First-principles data

## ordered Cd0.5Zn0.5S (space group R3m, no. 160), neutral Cd-site vacancy, 28-atom cell, chemical potentials of the pure elements
PBEsol results
defect formation energy: 3.62 eV

## Sn2GeSeTe2 (space group P3m1, no. 156), neutral Sn-site vacancy (next to 6 Te), 24-atom cell, chemical potentials of the pure elements
LDA results
remark: doubtful
defect formation energy: 0.83 eV

## GaAl2P2As (space group Imm2), neutral As-on-P antisite, 30-atom cell, from the pure elements
PBE results
remark: doubtful: it includes the strain energy of another functional's geometry
defect formation energy: 0.37 eV

## Cd3ZnSeTe3 (space group R3m, no. 160), neutral Cd-on-Zn antisite, 32-atom cell, chemical potentials of the pure elements
r²SCAN results
defect formation energy: -0.04 eV

## MgSnN2 (space group P-6m2, no. 187), neutral interstitial Li atom, 32-atom cell, chemical potentials of the pure elements
PET-OMAD-S (machine-learned potential) results
defect formation energy: -0.40 eV

## Al5BN4P2 (space group P3m1, no. 156), neutral Al-on-P antisite (3-fold site), 36-atom cell, chemical potentials of the pure elements
PBE results
remark: doubtful: it includes the strain energy of another functional's geometry
defect formation energy: 2.61 eV

## KSc3VP4 (space group P-43m, no. 215), neutral vanadium-site vacancy, 36-atom cell, chemical potentials of the pure elements
PET-OMAD-S (machine-learned potential) results
defect formation energy: 1.68 eV

## Co2CrSi Heusler alloy, neutral Cr-on-Co antisite, 32-atom cell, chemical potentials of the pure elements
rSCAN results
remark: doubtful: it includes the strain energy of another functional's geometry
defect formation energy: 0.60 eV

## YAlO3 (space group R32, no. 155), neutral interstitial Y, 40-atom cell, chemical potentials of the pure elements
r²SCAN+D3(BJ)-ATM results
remark: doubtful: it includes the strain energy of another functional's geometry
defect formation energy: 3.25 eV

## Cu2InAlSe4 (space group I-4, no. 82), neutral Cu-site vacancy (site 2 of 2), 32-atom cell, chemical potentials of the pure elements
PBE results
defect formation energy: 0.41 eV

## Pd5CdAs (space group P4/mmm, no. 123), neutral Pd-on-Cd antisite, 28-atom cell, chemical potentials of the pure elements
PET-OMAD-S (machine-learned potential) results
defect formation energy: 1.25 eV

## Ti3MoSi8 (space group C222, no. 21), neutral Si-site vacancy (next to 5 Si and 5 Ti), 36-atom cell, chemical potentials of the pure elements
MACE-MPA-0 (machine-learned potential) results
defect formation energy: 1.90 eV

## GaAlAs2 (space group Cm), neutral Al-on-Ga antisite (site 2 of 4), 32-atom cell, from the pure elements
PBEsol results
defect formation energy: -0.25 eV

## Mg (space group Fm-3m), neutral Mg vacancy, 36-atom cell, from the pure elements
vdW-DF2 results
remark: doubtful: it includes the strain energy of another functional's geometry
defect formation energy: 0.58 eV
expt.: Mg (hcp, P63/mmc): vacancy formation energy 0.79 eV

## Ga2Al3As5 (space group P1), neutral Al vacancy (site 3 of 3), 30-atom cell, from the pure elements
SevenNet-l3i5 (machine-learned potential) results
defect formation energy: 2.70 eV

## Pb3O4 (space group P42/mbc), neutral O vacancy (site 1 of 2), 28-atom cell, O-rich
PW91 results
defect formation energy: 1.78 eV

## CoNi2Si6 (space group P-3m1, no. 164), neutral Si-on-Ni antisite, 36-atom cell, chemical potentials of the pure elements
SevenNet-0 (machine-learned potential) results
defect formation energy: 2.45 eV

## TaSnSe4 (space group P-3m1), neutral Sn vacancy, 24-atom cell, from the pure elements
r²SCAN+rVV10 results
remark: doubtful: it includes the strain energy of another functional's geometry
defect formation energy: 3.94 eV

## Nb2VCN2 (space group I4/mmm, no. 139), neutral Nb-site vacancy, 30-atom cell, chemical potentials of the pure elements
optB88-vdW results
remark: doubtful: it includes the strain energy of another functional's geometry
defect formation energy: 1.30 eV

## ordered Sn0.75Si0.25O2 (space group Cmmm, no. 65), neutral O-site vacancy (next to 3 Sn), 24-atom cell, chemical potentials of the pure elements
SevenNet-0 (machine-learned potential) results
defect formation energy: 4.40 eV

## Fe (space group I4/mmm), neutral Fe vacancy, 32-atom cell, from the pure elements
PBE results
defect formation energy: 2.09 eV
expt.: Fe (bcc, Im-3m): vacancy formation energy 1.54 eV (paramagnetic)

## rock-salt SnTe (space group Fm-3m), neutral F interstitial, 32-atom cell, Te-rich
PBEsol results
remark: doubtful
defect formation energy: -2.55 eV

## rutile SnO2, neutral interstitial O, 24-atom host supercell, Sn-rich regime
PBEsol results
defect formation energy: 4.90 eV

## Si2CGe (space group P3m1, no. 156), neutral Si-site vacancy (4-fold site), 36-atom cell, chemical potentials of the pure elements
revTPSS results
remark: doubtful: it includes the strain energy of another functional's geometry
defect formation energy: -1.00 eV

## ordered Hf0.5Zr0.5S2 (space group P2/m, no. 10), neutral Zr-on-Hf antisite, 24-atom cell, chemical potentials of the pure elements
LDA results
remark: doubtful: it includes the strain energy of another functional's geometry
defect formation energy: 0.08 eV

## WMoSe3Te (space group P3m1, no. 156), neutral Se-on-Mo antisite, 24-atom cell, chemical potentials of the pure elements
revPBE results
remark: doubtful: it includes the strain energy of another functional's geometry
defect formation energy: 5.01 eV

## ordered Sn0.1Si0.4Ge0.5 (space group Cm, no. 8), neutral Ge-site vacancy (site 5 of 5), 30-atom cell, chemical potentials of the pure elements
PBE results
defect formation energy: 1.90 eV

## CuAl2-type CrSb2, neutral interstitial Li atom, 24-atom host supercell, Cr-rich regime
AM05 results
remark: doubtful: it includes the strain energy of another functional's geometry
defect formation energy: 2.02 eV

## BaSrHf2O6 (space group Cmmm, no. 65), neutral interstitial O, 30-atom cell, chemical potentials of the pure elements
r²SCAN results
defect formation energy: 2.82 eV

## TiSiC2 (space group P1), neutral Si vacancy (site 2 of 4), 48-atom cell, from the pure elements
r²SCAN results
defect formation energy: 5.89 eV

## Hf2S (space group P6_3/mmc, no. 194), neutral S-site vacancy, 24-atom host supercell, S-rich regime
PET-OMAD-S (machine-learned potential) results
defect formation energy: 4.32 eV

## SnSi2Ge3 (space group Imm2), neutral Ge vacancy (next to 2 Ge and 2 Sn), 30-atom cell, from the pure elements
PBE results
defect formation energy: 1.48 eV